First-principles data

1. tetragonal RuCuCo₂Al₄ (space group I4/mmm): PBEsol density of states within about 0.2 eV of the Fermi energy 0.363 states/eV per atom, VRH shear modulus G 103.0 GPa, Hill Young's modulus EH 260.3 GPa, C11 319.8 GPa, C12 95.01 GPa, C13 147.5 GPa
2. fcc molybdenum: GW (G0W0@PBEsol) density of states within about 0.2 eV of the Fermi energy 1.295 states/eV per atom, avg. Fermi velocity vF 5.053 10⁵ m/s